Calculated properties

When the gas-phase ion-pair formation e⁻ + SeHMe → SeMe⁺ + H⁻ + e⁻ is calculated with CCSD(T)//ωB97X-D3(BJ) (remark: not checked against measurements), the thermodynamic threshold energy at 0 K is 11.32 eV.
When the gas-phase dissociative ionization e⁻ + SnClI3 → SnClI2⁺ + I + 2 e⁻ is calculated with r2SCAN-D4//ωB97X-D3(BJ) (remark: not checked against measurements), the thermodynamic threshold energy at 0 K is 10.26 eV.
When the gas-phase dissociative electron attachment e⁻ + Rh(EtCp)(C2H4)2 → Rh(C2H4)2 + EtCp⁻ is calculated with PBE0-D3(BJ)//ωB97X-D3(BJ) (remark: not checked against measurements), the thermodynamic threshold energy at 0 K is 1.74 eV.
When the gas-phase dissociative ionization e⁻ + ZnMe(O2CH) → Zn(O2CH)⁺ + CH3 + 2 e⁻ is calculated with ωB97M-V//ωB97X-D3(BJ) (remark: not checked against measurements), the thermodynamic threshold energy at 0 K is 11.41 eV.